Task: estimate the transition-state theory on optB88-vdW//r2SCAN+rVV10 result for bis(ethylcyclopentadienyl)ruthenium adsorbed on a full inhibitor layer of butanethiol (bound by BuSH → C4H9S* + ½ H2; 5.9 per nm²), less one molecule per cell, on clean Cu(100) (surface cell area 1.01 nm²) (remark: not checked against measurements; crowded by its periodic images; the reference layer relaxed to a lower form; with estimated vibrations).
Answer: Arrhenius activation energy Ea,des for desorption of the intact molecule, T = 250 °C 0.84 eV, log10[k_des,mol (s⁻¹)] at 150 °C 8.2, log10[k_des,mol (s⁻¹)] at 250 °C 10.1 and log10[k_des,mol (s⁻¹)] at 350 °C 11.4